DFT results

Calculations on Sc2RuAl in Fm-3m with DFT (r2SCAN) yield a net magnetic moment of 0.00 μB/atom. With r²SCAN+rVV10, we obtain for Cs2SbH in Cmcm a net magnetic moment of 0.00 μB/atom. With DFT (r2SCAN), we obtain for Ag2PtZrO5 in P4/mcc a net magnetic moment of 0.22 μB/atom. With DFT (r2SCAN), we obtain for Li6Nb4Mn5H30 in I4 (remark: the magnetic order is undecided) a net magnetic moment of 0.02 μB/atom.